First-principles data

Q: What does hybrid DFT (HSE06) give for LiZnInAsP [#25]?
A: The assured valence-band Fermi surface complexity factor Nv*K* from HSE06 is 1.5, the assured hole DOS mass mdh calculated with the HSE06 hybrid functional is 0.40 mₑ, the HSE06 Fermi surface complexity factor for electrons is 0.9, the minimum eigenvalue of the electron effective mass tensor at the HSE06 level is 0.10 mₑ, the maximum eigenvalue of the electron effective mass tensor at the HSE06 level is 0.10 mₑ and the minimum same-k energy spacing from the lowest conduction band to the next near the conduction band minimum in HSE06 is 0.61 eV.

Q: What does hybrid DFT (HSE06) give for SrPbSe2 [#166]?
A: The assured valence-band Fermi surface complexity factor Nv*K* from HSE06 is 0.9, the assured hole DOS mass mdh calculated with the HSE06 hybrid functional is 0.33 mₑ, the HSE06 Fermi surface complexity factor for electrons is 1.1, the minimum eigenvalue of the electron effective mass tensor at the HSE06 level is 0.19 mₑ, the maximum eigenvalue of the electron effective mass tensor at the HSE06 level is 0.69 mₑ and the minimum same-k energy spacing from the lowest conduction band to the next near the conduction band minimum in HSE06 is 1.43 eV.

Q: What does hybrid DFT (HSE06) give for CaPbSe2 [I41/amd]?
A: The assured valence-band Fermi surface complexity factor Nv*K* from HSE06 is 14.1, the assured hole DOS mass mdh calculated with the HSE06 hybrid functional is 1.29 mₑ, the HSE06 Fermi surface complexity factor for electrons is 12.0, the minimum eigenvalue of the electron effective mass tensor at the HSE06 level is 0.15 mₑ, the maximum eigenvalue of the electron effective mass tensor at the HSE06 level is 16.51 mₑ and the minimum same-k energy spacing from the lowest conduction band to the next near the conduction band minimum in HSE06 is 0.00 eV.